We ran r2SCAN-L on the Ag2 Ta3(110) surface in No. 139 (9.5 Å thick film) and found that its density of states within about 0.2 eV of the Fermi energy is 0.621 states/eV per atom. When the (001) surface of HfRhAl in Pnma (11.2 Å film) is calculated with PET-OMAD-S (machine-learned potential), the surface energy per unit area is 1.90 J/m2. When the Hg1 In6 Te4(110) surface in No. 2 (8.1 Å thick film) is calculated with HSE06 hybrid DFT (remark: doubtful: this k-mesh is coarse for a metal), the electron affinity χ is 3.91 eV. We ran HISS on MnCo4In3 in C2/m and found that its net magnetic moment μ is 1.41 μ_B/atom. We ran HSE06 hybrid DFT on the Al2 Ga1 P3(110) surface in No. 20 (15.5 Å thick film) and found that its theoretical minimum vertical band gap is 1.797 eV. We ran DFT (PBEsol) on a sulfur substitutional on tellurium (5-fold site) in a sheet of In1 Sb1 Te2 (1 out of 16) and found that its substitution energy is -0.24 eV. When Co1 Pt4 Zn3 in No. 69 is calculated with r2SCAN meta-GGA, the volume is 14.0 Å³/atom. When the (11-20) surface of Ge5S2Se2Te in R3m (7.8 Å film) is calculated with DFT-LDA, the theoretical minimum vertical band gap is 0.909 eV. When Pt2 Se5 Te3 Zr2 in No. 6 is calculated with r2SCAN+rVV10, the E_form is -0.92 eV/atom. When the Pd6 Si1 Sn2(10-10) surface in No. 189 (18.0 Å thick film) is calculated with HSE06 hybrid DFT, the theoretical E_gap is 0.00 eV. We ran HSEsol+SOC on the Os1 P4 Ru1(110) surface in No. 10 (12.6 Å thick film) (remark: doubtful) and found that its work function is 5.01 eV. When a sheet of Hf1 S1 Te5 Zr2 in No. 8 (1 layer thick) is calculated with optB88-vdW, the density of states within about 0.2 eV of the Fermi energy is 0.231 states/eV per atom. We ran DFT (PBEsol) on the Ag2 Ba1 Ge1 S4(001) surface in No. 23 (11.9 Å thick film) and found that its surface energy per unit area is 0.33 J/m2. We ran DFT-LDA on a sheet of PtSSe and found that its VBM depth below vacuum is 6.11 eV. When a neutral sulfur antisite on the tellurium site (site 2 of 5) in Cd5 Mg1 S1 Te5 in No. 156 (36-atom supercell, referenced to the pure elements) is calculated with SevenNet-0 (machine-learned potential), the ΔE_f is -0.27 eV. We ran WC on a molybdenum substitutional on tantalum in Au5 Ta1 in No. 38 (1 out of 6) and found that its density of states within about 0.4 eV of the Fermi energy is 0.523 states/eV per atom. When the As1 In4 P3(11-20) surface in No. 156 (8.4 Å thick film) is calculated with PET-MAD-S 1.6 (machine-learned potential), the surface energy per unit area is 0.59 J/m2. When a cadmium substitutional on gallium in Ga1 Ge1 Na1 O4 in No. 82 (1 out of 5) is calculated with r2SCAN meta-GGA, the substitution energy is 4.73 eV. When As1 Ba1 Ga1 Rh2 in No. 107 is calculated with HSEsol, the density of states within about 0.4 eV of the Fermi energy is 0.228 states/eV per atom. We ran DFT (PBEsol) on the Co4 Ni3 Ru1(110) surface in No. 25 (6.1 Å thick film) and found that its density of states within about 0.2 eV of the Fermi energy is 1.405 states/eV per atom, its spin polarization near the Fermi level is -39.22 % and its maximum local spin moment is 1.799 μ_B. We ran PET-OMat-S (machine-learned potential) on a sodium substitutional on tin in NiAs-type PtSn (1 out of 16) and found that its substitution energy is 0.82 eV. We ran MACE-MPA-0 (machine-learned potential) on β-OsP4 in P-1 and found that its volume is 15.5 Å³/atom. When a neutral germanium vacancy in cristobalite-type GeO2 in No. 92 (calculated in a cell of 24 atoms) is calculated with MS1, the total magnetic moment per cell is 4 μ_B and the maximum local spin moment is 0.857 μ_B. We ran PBEsol+SOC on Sc2Fe4SiGeC2 in Amm2 and found that its density of states within about 0.4 eV of the Fermi energy is 0.881 states/eV per atom.